Computed values

Task: estimate the r2SCAN ΔSCF result for a Ga atom (with a share of the trapped electrons; neighbours O at 1.91, 1.95, 1.95 and 2.03 Å; nearest metal Ga at 2.77 Å; 1.9 Å from the defect) at an O vacancy (charge 0; the missing O was bonded to 2 In and 2 Ga; nearest metals Ga at 1.5 Å, Ga at 1.9 Å, In at 2.4 Å, In at 2.5 Å and Zn at 3.5 Å) in amorphous In-Ga-Zn oxide (In:Ga:Zn = 4:2:3) (remark: not checked against measurements; a learned potential made the glass; it may ionize in a larger cell).
Answer: core-level Ga 2p binding-energy shift (relative to its element's mean in the defect-free film) -0.34 eV

Q: What does rev-vdW-DF2 give for Br in place of one Mo atom 5.2 Å below the Mo(111) surface?
A: The height of Br above the clean surface's top atoms is -5.24 Å, the displacement of Br from the lattice site is 0.05 Å, the distance from Br to the nearest Mo is 2.59 Å, the Bader charge of Br is -0.63 e and the largest displacement of a host atom is 0.09 Å.